Calculated properties

Calculations on monoclinic CsRbH2Br4 in C2/m with HSE06 yield a theoretical band gap of 5.5 eV.

Calculations on LuBi2O4I in P4/mmm with DD-r2SCANH with spin-orbit coupling yield a theoretical band gap of 2.4 eV.

With HSE06, we obtain for rhombohedral TmOBr in R-3m (remark: 4f levels left out) a theoretical band gap of 5.0 eV.

With r2SCAN, we obtain for trigonal Pb3InS3Br in P3m1 a theoretical band gap of 0.7 eV.